DFT results

PBE+D3(BJ) predicts that a substitutional nitrogen impurity at the sulfur site (N(S)) (site 2 of 3) in Pt2 S3 Te1 in P3m1, No. 156 (1-in-12 replacement) has a substitution energy of 3.61 eV.
MACE-MPA-0+D3(BJ) (machine-learned potential) gives a substitutional silver impurity at the zinc site (Ag(Zn)) (site 3 of 4) in Mg1 O8 Zn7 in Amm2, No. 38 (1-in-14 replacement) a substitution energy of 3.36 eV.
MACE-MPA-0 (machine-learned potential) gives a substitutional phosphorus impurity at the nitrogen site (P(N)) (site 2 of 6) in Al1 Ga4 N6 Sc1 in Cm, No. 8 (1-in-18 replacement) a substitution energy of 3.64 eV.
r2SCAN meta-GGA gives a substitutional tellurium impurity at the arsenic site (Te(As)) (site 5 of 5) in Al4 As5 Ga2 P1 in P3m1, No. 156 (1-in-15 replacement) (remark: doubtful: it includes the strain energy of another functional's geometry) a substitution energy of 1.42 eV.
DFT-LDA gives a substitutional arsenic impurity at the silicon site (As(Si)) (site 1 of 10) in Ge1 Si5 in Cm, No. 8 (1-in-30 replacement) (remark: doubtful: it includes the strain energy of another functional's geometry) a substitution energy of 0.26 eV.
MACE-MPA-0+D3(BJ) (machine-learned potential) predicts that a substitutional germanium impurity at the gallium site (Ge(Ga)) (next to 1 Ga, 2 Se and 1 Te) in Ga3 Se1 Te2 in C2/m, No. 12 (1-in-18 replacement) has a substitution energy of 0.78 eV.
MACE-MPA-0 (machine-learned potential) predicts that a substitutional strontium impurity at the sodium site (Sr(Na)) in Na1 O2 Sc1 in R-3m, No. 166 (1-in-7 doping, with +4.5% equibiaxial strain parallel to (0001)) has a substitution energy of -0.82 eV.
DFT (PBEsol) predicts that a substitutional aluminum impurity at the titanium site (Al(Ti)) in C2 Si1 Ti1 in P3m1, No. 156 (1-in-9 replacement) has a substitution energy of 1.49 eV.
PW91 predicts that a substitutional molybdenum impurity at the tungsten site (Mo(W)) in O6 Te1 W1 in R-3, No. 148 (+1% biaxial strain in the (0001) plane (indexed on the ordered cell), 1 in 4) (remark: doubtful: it includes the strain energy of another functional's geometry) has a substitution energy of 1.13 eV.
DFT (PBE) predicts that a substitutional oxygen impurity at the nitrogen site (O(N)) (next to 3 Mo and 3 Nb) in C2 Mo3 N2 Nb1 in P3m1, No. 156 (1-in-8 doping, with +1.2% equibiaxial strain parallel to (0001)) has a substitution energy of -0.91 eV.
DFT (PBE) gives a substitutional tin impurity at the silicon site (Sn(Si)) (site 2 of 8) in Ge1 Si2 in P1, No. 1 (1-in-16 replacement) a substitution energy of 0.50 eV.
DFT (PBE) gives a substitutional indium impurity at the magnesium site (In(Mg)) in B2 Mg1 O6 Ti1 in R-3, No. 148 (1-in-4 replacement) (remark: doubtful) a substitution energy of 3.80 eV.
DFT (PBEsol) predicts that a substitutional platinum impurity at the nickel site (Pt(Ni)) in cubic Laves phase ZrNi2 (1-in-16 replacement) has a substitution energy of -0.90 eV.
DFT-LDA predicts that a substitutional arsenic impurity at the sulfur site (As(S)) in Cd3 S2 Se1 in Imm2, No. 44 (1-in-10 replacement) (remark: doubtful: it includes the strain energy of another functional's geometry) has a substitution energy of 2.35 eV.
PBE+D3 predicts that a substitutional indium impurity at the zinc site (In(Zn)) in ZnO (zinc(II) oxide) in F-43m, No. 216 (1-in-16 replacement) (remark: doubtful: it includes the strain energy of another functional's geometry) has a substitution energy of 0.35 eV.
r2SCAN+D3(BJ)-ATM gives a substitutional indium impurity at the gallium site (In(Ga)) in Al3 Ga2 in C2/m, No. 12 (1-in-12 replacement) (remark: doubtful: it includes the strain energy of another functional's geometry) a substitution energy of 0.47 eV.
rSCAN gives a substitutional tin impurity at the aluminum site (Sn(Al)) (next to 2 As and 2 P) in Al3 As2 P1 in Imm2, No. 44 (1-in-15 replacement) (remark: doubtful: it includes the strain energy of another functional's geometry) a substitution energy of 2.17 eV.
DFT (PBEsol) gives a scandium substitutional (Sc(Ti)) in fcc titanium (1-in-27 replacement) (remark: doubtful: it includes the strain energy of another functional's geometry) a substitution energy of 0.40 eV.
PET-OMat-S+D3(BJ) (machine-learned potential) predicts that a substitutional lead impurity at the aluminum site (Pb(Al)) in Al3 As4 In1 in P-43m, No. 215 (1-in-12 replacement) has a substitution energy of 1.66 eV.
DFT (PBEsol) gives Li substituting for Zn in Mg3ZnO4 in Pm-3m (1 in 4) a substitution energy of -0.18 eV.
PBE+D3(BJ) gives a substitutional antimony impurity at the copper site (Sb(Cu)) in Cu1 O2 Sn1 in P4mm, No. 99 (1-in-8 replacement) (remark: doubtful) a substitution energy of -2.38 eV.
DFT (PBE) predicts that a substitutional oxygen impurity at the nitrogen site (O(N)) (site 4 of 6) in Al1 Ga1 In4 N6 in P3m1, No. 156 (1-in-18 replacement) (remark: doubtful: it includes the strain energy of another functional's geometry) has a substitution energy of -2.12 eV.
PBEsol+D3(BJ) predicts that a substitutional silicon impurity at the arsenic site (Si(As)) in As1 Au1 Sr1 in Cmcm, No. 63 (+3% biaxial strain in the (10-10) plane (indexed on the ordered cell), 1 in 8) (remark: doubtful: it includes the strain energy of another functional's geometry) has a substitution energy of 0.43 eV.
PET-OMat-S (machine-learned potential) predicts that a substitutional germanium impurity at the carbon site (Ge(C)) (next to 3 Ti and 3 Zr) in C1 N1 Ti1 Zr1 in R3m, No. 160 (1-in-8 replacement) has a substitution energy of 3.27 eV.
revTPSS predicts that a substitutional silicon impurity at the antimony site (Si(Sb)) in As1 Ga2 Sb1 in P3m1, No. 156 (1-in-9 replacement) (remark: doubtful: it includes the strain energy of another functional's geometry) has a substitution energy of 0.48 eV.
PET-OMAD-S (machine-learned potential) predicts that Ge substituting for As in TaNbAsP in Imm2 (1 in 9) has a substitution energy of 0.70 eV.
PBE+D3(BJ) predicts that Hg substituting for Ga (site 1 of 4) in Ga4Se3S in P3m1 (1 in 16) (remark: doubtful) has a substitution energy of 1.48 eV.
DFT (PBE) gives a substitutional vanadium impurity at the hafnium site in Fe2 Hf1 in Fd-3m, No. 227 (1-in-8 replacement) (remark: doubtful: it includes the strain energy of another functional's geometry) a substitution energy of 1.04 eV.
PET-OMat-S (machine-learned potential) predicts that Pt substituting for Ni in Co2NiAl in I4/mmm (1 in 8) has a substitution energy of -0.37 eV.
DFT-LDA gives a substitutional carbon impurity at the phosphorus site (C(P)) (site 1 of 2) in BP (boron phosphide) in P3m1, No. 156 (1-in-18 replacement) (remark: doubtful: it includes the strain energy of another functional's geometry) a substitution energy of 1.59 eV.
DFT-LDA gives Hg substituting for Na in NaIO2F2 in Cmcm (1 in 4) (remark: doubtful: it includes the strain energy of another functional's geometry) a substitution energy of 4.88 eV.
MACE-MPA-0 (machine-learned potential) predicts that a substitutional scandium impurity at the barium site (Sc(Ba)) in BaH2 (barium hydride) in Pnma, No. 62 (1-in-8 replacement) has a substitution energy of 0.81 eV.